When a free-standing HfO<sub>2</sub> slab (parent phase: polar orthorhombic Pca21, orientation: (100), cation layers: 6) (polar axis along c, 1×2 supercell, clean surfaces, 1 Mg substituting for Hf in the second cation layer, 1 O vacancy, both per 51 Å² supercell) is calculated with r²SCAN on r²SCAN+rVV10 geometries (remark: not checked against measurements), the Mg solution energy with rocksalt MgO as source and monoclinic HfO<sub>2</sub> as sink is 0.946 eV per Mg and the Δ(E<sub>vac</sub>,near − E<sub>vac</sub>,far) on doping (faces near to and far from the dopants) is 0.22 eV.